SrTi3Au5 (space group Pmma) | r²SCAN | calculated band-gap energy: 0.00 eV
Zn₂W₃O₈ (space group P2₁3) | r2SCANh | formation energy per atom: -1.90 eV per atom
La₃TiO₆ (space group F-43m) | r2SCAN+U | largest local moment: 0.15 μ_B | J_s: 0.06 T | absolute spin polarisation at the Fermi level: 99 %
Cr₄GaGeC₂ (space group P6₃/mmc) | r²SCAN | formation energy per atom: -0.06 eV per atom
HfMo₂Mn (space group Cm) | r²SCAN | cell volume per atom: 16.5 Å3/atom
B₆O₃N₄ (space group Fdd2) | r²SCAN | formation energy per atom: -1.80 eV per atom
Mn₃CoGe₄ (space group R3) | r²SCAN | theoretical density: 7.90 g/cm3 | signed distance to the hull of all other phases (positive above): 131 meV atom⁻¹ | atomization energy per atom: 3.78 eV per atom | electronic DOS g(E_F): 0.43 per eV per atom
Cr₃SnS₃ (space group Cm) | r²SCAN | largest local moment: 3.41 μ_B | J_s: 0.00 T | absolute spin polarisation at the Fermi level: 0.00 % | FM stabilisation energy against the most favourable competing order: -97 meV per magnetic atom
Ta₂MoC₂ (space group P4/mmm) | r²SCAN | theoretical density: 13.19 g/cm3 | signed distance to the hull of all other phases (positive above): -18 meV atom⁻¹ | atomization energy per atom: 7.93 eV per atom | electronic DOS g(E_F): 0.36 per eV per atom
B₃N₃I₂ (space group C2) | r2SCAN+rVV10 | net spin moment: 0.00 Bohr magnetons per atom
Rb₂AgNbS₄ (space group Fddd) | HSEsol | calculated band-gap energy: 3.12 eV
FePdF4 (space group P-3) | r2SCAN+U | theoretical density: 5.31 g/cm3 | signed distance to the hull of all other phases (positive above): 47 meV atom⁻¹ | electronic DOS g(E_F): 0.09 per eV per atom
tetragonal indium monotelluride(110) surface | r2SCAN+rVV10 | specific surface energy: 0.29 J/m2
NiSb₃O₆ (space group Cmmm) | r2SCAN+U+rVV10 | cell volume per atom: 12.4 Å3/atom
PbNd2Si2Se8 (space group Cc) | r2SCAN+rVV10 | formation energy per atom: -1.22 eV per atom
Co₈(AsPO₇)(P₂O₇)₃ (space group P1) | r2SCAN+U | FM stabilisation energy against the most favourable competing order: -2 meV per magnetic atom
Nb5Co4Ge (space group P4/mmm) | r²SCAN | formation energy per atom: -0.10 eV per atom
BaCdO2 (space group P4/mmm), (001) surface | r²SCAN (remark: perhaps lowered by a distortion) | specific surface energy: 0.71 J/m2
Ta₂SiO₇ (space group P2/c) | r2SCAN+rVV10 | cell volume per atom: 11.9 Å3/atom
Mg3NiSb (space group Pbam) | r2SCAN+rVV10 | theoretical density: 4.18 g/cm3 | signed distance to the hull of all other phases (positive above): 30 meV atom⁻¹ | atomization energy per atom: 2.90 eV per atom | electronic DOS g(E_F): 0.43 per eV per atom
K₂LiIrH₆ (space group P-3m1) | r²SCAN | cell volume per atom: 13.9 Å3/atom
Sc₂Co₁₂P₇ (space group P-6) | r²SCAN | largest local moment: 1.19 μ_B | J_s: 0.30 T | absolute spin polarisation at the Fermi level: 23 % | FM stabilisation energy against the most favourable competing order: 18 meV per magnetic atom
cubic perovskite CaNiH₃ | r²SCAN | net spin moment: 0.00 Bohr magnetons per atom
CuZr2N3 (space group Immm) | HSE | calculated band-gap energy: 1.54 eV